{"formula": "ZrPd6Au2", "sg": "No. 12", "case": "neutral Pd monovacancy (next to 3 Au and 9 Pd), 36-atom supercell", "xc": "BEEF-vdW", "density of states within about 0.4 eV of the Fermi energy [states/eV per atom]": 0.546}
{"formula": "Mg8YAg4", "sg": "C2/m", "case": "Zn substituting for Mg (12-fold site), 1 in 16", "xc": "HSE06 hybrid DFT", "density of states within about 0.4 eV of the Fermi energy [states/eV per atom]": 0.408}
{"formula": "HfTaS2Se2", "case": "sheet", "xc": "r2SCAN+rVV10", "density of states within about 0.4 eV of the Fermi energy [states/eV per atom]": 0.359}
{"formula": "TiMo3N4", "sg": "P63/mmc", "xc": "HSE06 hybrid DFT", "density of states within about 0.4 eV of the Fermi energy [states/eV per atom]": 0.381}
{"formula": "Y3Si", "sg": "No. 62", "case": "neutral Y monovacancy (3-fold site), 32-atom supercell", "xc": "DFT-LDA", "density of states within about 0.4 eV of the Fermi energy [states/eV per atom]": 1.272}
{"formula": "Hf2Cr3Si", "sg": "No. 194", "case": "substitutional La on the Hf site, substituted fraction x = 1/12", "xc": "optB88-vdW", "density of states within about 0.4 eV of the Fermi energy [states/eV per atom]": 0.903}
{"formula": "MgPd3P", "sg": "No. 2", "xc": "r2SCAN+rVV10", "density of states within about 0.4 eV of the Fermi energy [states/eV per atom]": 0.393}
{"formula": "Mo2CoNi", "sg": "No. 123", "case": "neutral Co monovacancy, 32-atom supercell", "xc": "r2SCAN+rVV10", "density of states within about 0.4 eV of the Fermi energy [states/eV per atom]": 0.763, "spin polarization around the Fermi energy [%]": 11.94, "total spin moment per cell [Bohr magnetons]": 5.505, "largest on-site spin moment [Bohr magnetons]": 1.458}
{"formula": "Nb4Al2CN", "sg": "P-3m1", "xc": "WC", "density of states within about 0.4 eV of the Fermi energy [states/eV per atom]": 0.374}
{"formula": "Sc6IrCo5", "sg": "No. 12", "xc": "r2SCAN meta-GGA", "density of states within about 0.4 eV of the Fermi energy [states/eV per atom]": 0.478, "spin polarization around the Fermi energy [%]": -11.95}
{"formula": "CrPt6In", "sg": "No. 123", "xc": "HSEsol", "density of states within about 0.4 eV of the Fermi energy [states/eV per atom]": 0.564, "spin polarization around the Fermi energy [%]": 40.50, "largest on-site spin moment [Bohr magnetons]": 3.192}
{"formula": "WMn2", "sg": "No. 227", "xc": "HSE06 hybrid DFT", "density of states within about 0.4 eV of the Fermi energy [states/eV per atom]": 0.856}
{"formula": "InBP2", "sg": "No. 160", "case": "substitutional S on the P site (next to 3 B), dopant: S, 6.25%", "xc": "HSE06 hybrid DFT", "remark": "doubtful: the cells may differ in a second way, such as a distortion that only some of them made, so their differences needn't come from the stated change", "density of states within about 0.4 eV of the Fermi energy [states/eV per atom]": 0.135}
{"formula": "RhIn5", "sg": "No. 51", "case": "substitutional Pb on the In site (site 2 of 4), substituted fraction x = 1/20", "xc": "HSE06 hybrid DFT", "density of states within about 0.4 eV of the Fermi energy [states/eV per atom]": 0.295}
{"formula": "Ba2Nb5O9", "sg": "No. 123", "case": "substitutional Hf on the Nb site (4-fold site), dopant: Hf, 20%", "xc": "SCAN+rVV10", "density of states within about 0.4 eV of the Fermi energy [states/eV per atom]": 0.241}
{"formula": "Hf5Ga2C3", "sg": "No. 12", "xc": "r2SCAN+SOC", "density of states within about 0.4 eV of the Fermi energy [states/eV per atom]": 0.251}
{"formula": "Ti6PdSb", "sg": "No. 200", "xc": "HISS", "density of states within about 0.4 eV of the Fermi energy [states/eV per atom]": 0.666}
{"formula": "Y4PtZn2Al", "sg": "No. 166", "case": "substitutional Cd on the Zn site, substituted fraction x = 1/8", "xc": "AM05", "density of states within about 0.4 eV of the Fermi energy [states/eV per atom]": 0.609}
{"formula": "Hf3GeCN", "sg": "No. 164", "xc": "HSE06 hybrid DFT", "density of states within about 0.4 eV of the Fermi energy [states/eV per atom]": 0.247, "arithmetic mean of the Voigt and Reuss shear moduli [GPa]": 122.9, "VRH-averaged elastic modulus E [GPa]": 305.2, "elastic stiffness c11 [GPa]": 355.3, "elastic stiffness c12 [GPa]": 92.42, "elastic stiffness c13 [GPa]": 139.9}
{"formula": "ScMnFe2C", "sg": "No. 123", "case": "substitutional Si on the C site, substituted fraction x = 1/8", "xc": "r2SCAN meta-GGA", "density of states within about 0.4 eV of the Fermi energy [states/eV per atom]": 0.692, "spin polarization around the Fermi energy [%]": -39.04, "total spin moment per cell [Bohr magnetons]": 37.55, "largest on-site spin moment [Bohr magnetons]": 3.392}
{"formula": "TaNbW2C3", "sg": "No. 160", "case": "neutral W antisite on the Nb site, 28-atom supercell", "xc": "DFT (PBEsol)", "density of states within about 0.4 eV of the Fermi energy [states/eV per atom]": 0.451}
{"formula": "Co19PdB8P4", "sg": "No. 12", "xc": "SOGGA", "density of states within about 0.4 eV of the Fermi energy [states/eV per atom]": 1.022, "spin polarization around the Fermi energy [%]": -19.46, "largest on-site spin moment [Bohr magnetons]": 0.593}
{"formula": "bcc Fe", "sg": "Im-3m", "case": "Al substituting for Fe, 1 in 32", "xc": "DFT (PBEsol)", "density of states within about 0.4 eV of the Fermi energy [states/eV per atom]": 0.924, "spin polarization around the Fermi energy [%]": 32.11, "total spin moment per cell [Bohr magnetons]": 64.22, "largest on-site spin moment [Bohr magnetons]": 2.178}
{"formula": "LaScAu4In2", "sg": "No. 166", "xc": "HISS", "density of states within about 0.4 eV of the Fermi energy [states/eV per atom]": 0.352}
{"formula": "Ag2Cu3Al8", "sg": "No. 65", "case": "substitutional Pt on the Ag site, substituted fraction x = 1/4", "xc": "vdW-DF-C09", "density of states within about 0.4 eV of the Fermi energy [states/eV per atom]": 0.263}
{"formula": "HfTi2N4", "sg": "No. 63", "case": "neutral interstitial He, 42-atom supercell", "xc": "HSEsol", "density of states within about 0.4 eV of the Fermi energy [states/eV per atom]": 0.032}
{"formula": "BaRhPdBi2", "sg": "No. 2", "case": "substitutional Sb on the Bi site (5-fold site), substituted fraction x = 1/12", "xc": "r2SCAN+SOC", "density of states within about 0.4 eV of the Fermi energy [states/eV per atom]": 0.583}
{"formula": "LaAuAl2", "sg": "C2/m", "xc": "DFT (PBEsol)", "density of states within about 0.4 eV of the Fermi energy [states/eV per atom]": 0.529}
{"formula": "ThSiSe", "sg": "I4/mmm", "xc": "HSE12", "remark": "doubtful", "density of states within about 0.4 eV of the Fermi energy [states/eV per atom]": 0.096}
{"formula": "Zr4AuN3", "sg": "P63/mmc", "case": "F substituting for N (site 2 of 2), 1 in 18", "xc": "r2SCAN+SOC", "density of states within about 0.4 eV of the Fermi energy [states/eV per atom]": 0.389}
{"formula": "WPt4", "sg": "No. 12", "xc": "r2SCAN meta-GGA", "density of states within about 0.4 eV of the Fermi energy [states/eV per atom]": 0.789}
{"formula": "CaLa3Fe4O12", "sg": "Pm", "xc": "DFT (PBEsol)", "density of states within about 0.4 eV of the Fermi energy [states/eV per atom]": 0.483, "spin polarization around the Fermi energy [%]": -60.86, "largest on-site spin moment [Bohr magnetons]": 2.547}